Computed values

Formula, Symmetry, Case, Method, Remark, Result
protonolysis reaction Co(CH2CHCH2)(CO)3(g) + HCl(g) → CoCl(CO)3(g) + CH3CHCH2(g), -, -, ωB97X-D3(BJ), -, entropy of activation along the spin-triplet route from free reactants at 298 K (1 bar standard state) -96.9 J/(mol K); ΔZPVE from separated reactants to the transition state on the triplet PES -12.8 kJ/mol
hexagonal La2O3, -, "chlorine replacing oxygen (Cl(O)), site 1a, local environment La: 6, O: 6, mean bond length at the site 2.94 Å", DD-RSH-CAM, a lower state may be missing; a further charge may be stable; this method missed its lab check, most positive stable charge 1 e
SiC, P63mc, "4H polytype, in shear on (10-10) along [-12-10], other stresses relaxed", r2SCAN, on a k-mesh that may miss the band edges, calculated band-gap energy under 0% shear deformation 2.61 eV; calculated band-gap energy under 1.4% shear deformation 2.49 eV; calculated band-gap energy under 3.5% shear deformation 2.31 eV; calculated band-gap energy under 7% shear deformation 1.82 eV; calculated band-gap energy under 10.5% shear deformation 1.30 eV; calculated band-gap energy under 14% shear deformation 0.80 eV
hydrolysis of the Al–O bond in the Al2O3 cluster model AlF2(H2O)-OAl(OH)2(H2O) by H2O in aqueous solution, -, hydrolytic cleavage in neat water with 3 additional explicit waters, ωB97M-V/C-PCM//B3LYP-D4, "this method missed its lab check; the metal has fewer neighbors than in many solids, so may react far more easily than its film; the metal may hold too few waters; ωB97M-V's barriers on metals are below measured ones; forms with a further bridge, which can be much lower, were left out", maximum Gibbs energy rise from the reactants or any minimum to a later transition state at 25 °C 57.0 kJ/mol; log10 of the pseudo-first-order Eyring rate constant per bond in s⁻¹ at 25 °C in pure water 2.8
α-cristobalite SiO2(101) with 4.9 single silanols per nm², -, "surface O atom (bonded to H and Si, and to Zr of the adsorbate; 0.1 Å above the adsorbate-free surface's top heavy atom) beside the adsorbed product of the step O-H* + Zr(NEtMe)4 → O-Zr(NEtMe)3* + HNEtMe, coverage 0.61 per nm²", r2SCAN ΔSCF on r2SCAN+rVV10 geometries, "its lab check passed, but had no case like this; the product may have lower forms", "O 1s binding energy (referenced to the vacuum level of the adsorbate-free surface, calibrated to one measured line) 538.93 eV; O 1s binding energy shift relative to the substrate peak 0.96 eV; initial-state part of BE(O 1s) − BE(substrate O 1s) 0.81 eV; relaxation contribution to the O 1s chemical shift with respect to the substrate peak 0.15 eV"
"a-InGaZnO4 (low density, 5.24 g/cc)", -, "O atom (bonded to 2 Ga and 1 Zn; 3.71 Å from the defect) at an O vacancy holding one H (charge +1; as H on metal; the missing O was bonded to 1 In, 2 Ga and 1 Zn; nearest metals Ga at 2.0 Å, Ga at 2.0 Å, Zn at 2.1 Å, In at 2.4 Å and Zn at 3.7 Å)", HSE06 on r2SCAN geometries, such values missed their lab check; a learned potential made the glass; the structure isn't a minimum in HSE06, ¹⁷O quadrupolar coupling constant C_Q 4.20 MHz
Ir(111) clean surface, -, "reaction Me* → CH2* + H* (ligand's decomposition on a metal; following CH4 → Me* + H), lateral cell area of 1.02 nm²", r2SCAN+rVV10, not checked against measurements, reaction energy -0.04 eV
Ru_i in amorphous Hf2Si2O5N2, -, "+3 charge state, Fermi level at the middle of the gap, averaged over supercells using the most stable site in each", PBEsol on r2SCAN geometries, not checked against measurements; a learned potential made the glass, formation energy with μ_Ru = E(bulk Ru) 4.52 eV; incorporation energy relative to an isolated Ru atom -3.25 eV
"AlN (wurtzite), Mg content 25% and Mo content 8.33% of cation sites", -, "no applied stress, one SQS realization with cell contents Al32Mg12Mo4N48, uniformly poled (one domain)", HSE06, not checked against measurements, elastic stiffness C11 296 GPa; elastic stiffness C12 118 GPa; elastic stiffness C13 102 GPa; elastic stiffness C33 248 GPa; elastic stiffness C44 92 GPa
"cyclohexa-1,3-diene on the Ru(0001) surface", -, "1.59 nm² cell, chd: 1,3-cyclohexadiene", RPBE//rev-vdW-DF2, not checked against measurements; lies above a mixture of thinner and denser layers in rev-vdW-DF2, "ΔE_ads per adsorbate (mean, 3.1 nm^-2, negative = exothermic) 0.18 eV"
FSG (SiOF) with 7 at.% F (modeled as Si36F8O68), -, one Xe atom, rev-vdW-DF2 on r2SCAN+rVV10 geometries, not checked against measurements; the glass is a bond-switching model, "energy barrier for permeation from the gas phase to the highest saddle point on the most favourable path through the glass, median across 5 simulation cells 1.49 eV; migration barrier from the lowest-energy site to the highest saddle point on the most favorable path through the glass, median across 5 simulation cells 1.68 eV"
an isolated pair of neutral P and Cu atoms, -, "lowest electronic state found, classical scattering by the repulsive part of the potential, by centre-of-mass energy", scalar-relativistic CCSD(T), not checked against measurements, σ_MT(E = 100 eV) 2.89 Å²; σ_MT(E = 300 eV) 1.76 Å²; σ_MT(E = 1000 eV) 0.911 Å²; σ_MT(E = 3000 eV) 0.426 Å²
a Ge dangling bond (backed by two Si and one Ge) with added H near the interface of SiO2 on relaxed Si0.25Ge0.75(001), -, 1.4 Å into the Si0.25Ge0.75 from interface 1, r2SCAN, one site in one model; a lower structure may be missing; the same calculation in HSE06 missed its lab check, "energy required to remove the H atom to a free neutral atom at fixed defect charge 0 3.10 eV; binding energy relative to an isolated H atom (positive if bound) with the Fermi level at the valence band maximum of Si0.25Ge0.75 3.10 eV; H binding energy E_b (free-atom reference, positive if bound, E_F at Si0.25Ge0.75 midgap) 3.10 eV; binding energy with respect to free atomic hydrogen for a Fermi level at the Si0.25Ge0.75 conduction-band edge (positive means favourable) 2.91 eV"
bare W(110), -, "dichlorobis(cyclopentadienyl)hafnium adsorbed, 1.13 nm² cell", transition-state theory on rev-vdW-DF2//r2SCAN+rVV10, this method missed its lab check on desorption; the adsorbed molecule has a nearly broken bond, "Arrhenius activation energy for molecular desorption (250 °C) 2.04 eV; 150 °C rate constant for desorption as the intact molecule, as log10(k/s⁻¹) -5.5; 250 °C rate constant for desorption as the intact molecule, as log10(k/s⁻¹) -0.9; 350 °C rate constant for desorption as the intact molecule, as log10(k/s⁻¹) 2.3; 450 °C rate constant for desorption as the intact molecule, as log10(k/s⁻¹) 4.5"
Si3N4 on the polar faces of GaN, -, N atom (bonded to 3 Si at 1.72 to 1.75 Å; 3.2 Å from the defect's centre; 3.3 Å into the amorphous Si3N4 from the interface at the Ga face (0001) of GaN) at an N vacancy (charge +1; 3.7 Å into the amorphous Si3N4 from the interface at the Ga face (0001) of GaN) in a stack, PBEsol ΔSCF on HSE06 geometries, atoms' shifts narrowly missed their lab check; one small model of the interface; includes a wider rearrangement of the stack, "E_B(N 1s, with defect) − E_B(N 1s, same atom without defect) -0.05 eV; ΔE_B^initial(N 1s) vs. the same atom without the defect 0.13 eV; final-state component of the N 1s CLS vs. the same atom in the defect-free cell -0.18 eV"
trivalent Si center back-bonded to two N atoms and one O atom near the Si(001)/Si2N2O interface, -, "3.5 Å into the amorphous Si2N2O from interface 1, total charge 0, reaction: Si-H + H2O → Si-OH + H2", r2SCAN, one path at one site in one model; not checked against measurements, "forward energy barrier 1.64 eV; activation energy for the reverse reaction, E_a,r 1.76 eV; reaction energy -0.12 eV"